{"compound": "Zr(NEtMe)4 adsorbed on bare Ir(111)", "system": "associative (non-dissociative) adsorption at 0.63 nm⁻²", "method": "r2SCAN+rVV10", "shortest bond length between an Zr atom of the adsorbate and an Ir atom of the surface [Å]": 2.87, "shortest bond length between an N atom of the adsorbate and an Ir atom of the surface [Å]": 2.13, "largest change in zirconium-nitrogen bond length on adsorption [Å]": 0.349, "largest change in carbon-nitrogen bond length on adsorption [Å]": 0.025, "largest change in carbon-hydrogen bond length on adsorption [Å]": 0.014}
{"compound": "GaLi", "space_group": "Fd-3m, cubic", "method": "RPBE + Boltzmann transport with electron-phonon scattering", "remark": "the same calculation in r2SCAN missed its lab check on Hall coefficients for a constant mean free path", "weak-field ordinary Hall coefficient at 295 K [×10⁻¹⁰ m³/C]": 11.5, "lattice-scattering-limited Hall mobility at 295 K [cm²/(V s)]": 33}
{"compound": "3R-molybdenum disulfide", "space_group": "R3m, rhombohedral", "system": "Mg_i defect", "method": "r2SCAN+rVV10", "Bader charge of the Mg atom in charge state +2 [e]": 1.70, "Bader charge of the Mg atom in charge state +1 [e]": 1.69}
{"compound": "decomposition step of surface-bound cyclic CCHCHCHCH to cyclic CCCHCHCH plus adsorbed H on Al/Ir-terminated IrAl(110)", "method": "RPBE//rev-vdW-DF2", "intrinsic activation energy of the surface step, from the adsorbed reactant [eV]": 0.50}
{"compound": "H/Si(001)-(2×1) with ε∥ = +3.0%", "system": "reaction Si3H8(g) + H* → SiH3* + Si2H6(g) (exchange with a surface group; the molecule's Si atom gives one of its own H atoms to the leaving group, and takes the surface's) at a surface Si atom, lateral cell area of 2.51 nm²", "method": "transition-state theory on ωB97M-V//r2SCAN+rVV10 with a CCSD(T) cluster correction", "remark": "not checked against measurements", "log10 r (r in s⁻¹ per free site), from the gas phase at 1 Torr and 400 °C": -10.0, "log10 r (r in s⁻¹ per free site), from the gas phase at 1 Torr and 600 °C": -7.4, "log10 r (r in s⁻¹ per free site), from the gas phase at 1 Torr and 800 °C": -5.7, "log10 r (r in s⁻¹ per free site), from the gas phase at 1 Torr and 1000 °C": -4.6, "log10(k/s⁻¹) from the adsorbed state at 400 °C": -2.3, "log10(k/s⁻¹) from the adsorbed state at 600 °C": 1.1}
{"compound": "freestanding (010)-oriented Hf0.5Zr0.5O2 thin film 2 cation layers thick, cut from the ferroelectric orthorhombic Pca2_1 phase", "system": "polarized along c, alternating planes of hafnium and zirconium, 2 oxygen per 27 Å² of each face exchanged for 2 fluorine apiece", "method": "one-shot HSE06 on r2SCAN+rVV10 orbitals and geometries", "remark": "not checked against measurements; it may have no barrier to the lower form; only metastable; the k-mesh can miss a band edge", "E_vac − E_CBM(bulk) averaged over both faces [eV]": 4.91}
{"compound": "methylated amorphous SiO2 with 2.8 Si-CH3/nm² and 1.4 OH/nm² (model of SiOCH)", "system": "reaction O-H* + Ru(cymene)(chd) → O-Ru(chd)(cymene·H)* (Ru(cymene)(chd) = (1,3-cyclohexadiene)(p-cymene)ruthenium) at a full inhibitor layer of (dimethylamino)trimethylsilane (bound by SiMe3(NMe2) + H* → SiC3H9* + C2H7N; 0.7 per nm²), A = 1.45 nm², P = 10 Pa", "method": "transition-state theory on optB88-vdW//r2SCAN+rVV10", "remark": "not checked against measurements; an unconfirmed saddle; one patch of a glass that a learned potential made; the slab may have a lower form; with estimated vibrations", "log k (base 10, k in s⁻¹) for the surface reaction from the adsorbed state at 250 °C": -7.8}
{"compound": "amorphous In-Zn oxide (In:Zn = 1:2)", "system": "Zn atom (neighbours O at 1.93, 1.97 and 1.99 Å; nearest metal Zn at 2.85 Å; 1.74 Å from the defect) with the most spin in its sphere at an O vacancy (charge +1; the missing O was bonded to 2 In and 1 Zn; nearest metals Zn at 1.7 Å, In at 2.1 Å, In at 2.1 Å, Zn at 2.9 Å and Zn at 3.2 Å)", "method": "r²SCAN", "remark": "not checked against measurements; a learned potential made the glass; the isotropic part lacks core polarization; this form is never the stable one in HSE06", "A_iso(⁶⁷Zn) [MHz]": 158, "smallest-magnitude ⁶⁷Zn A-tensor principal component [MHz]": 150, "⁶⁷Zn hyperfine principal value (intermediate in magnitude) [MHz]": 152, "principal ⁶⁷Zn hyperfine coupling constant of largest magnitude [MHz]": 173}